Calculated properties

NbAu3 in P4/mmm, #123; DFT (r2SCAN); closest Nb–Au contact distance 2.88 Å; nearest-neighbour spacing d(Au–Au) 2.91 Å
Ca3MgO4 in Pmmm; DFT (r2SCAN); closest Mg–O contact distance 2.23 Å; closest Ca–O contact distance 2.29 Å
BaBe2CdH8 in P-3m1, #164; DFT (r2SCAN); closest Be–H contact distance 1.43 Å; closest Cd–H contact distance 1.98 Å; closest Ba–H contact distance 2.72 Å
Mg6RhAu5 in Cmmm, #65; DFT (r2SCAN); closest Mg–Rh contact distance 2.74 Å; closest Mg–Au contact distance 2.75 Å
Ca4Ni5P5 in Cmcm, #63; DFT (r2SCAN); closest Ni–P contact distance 2.17 Å; closest Ca–P contact distance 2.96 Å
calcium zirconate in Cmcm, #63; DFT (r2SCAN); closest Zr–O contact distance 2.08 Å; closest Ca–O contact distance 2.31 Å
In3ZrF7 in P1, #1; r2SCAN+rVV10; closest Zr–F contact distance 2.00 Å; closest In–F contact distance 2.23 Å
La3CSb in Cmcm, #63; r2SCAN+rVV10; closest La–C contact distance 2.69 Å; closest La–Sb contact distance 3.33 Å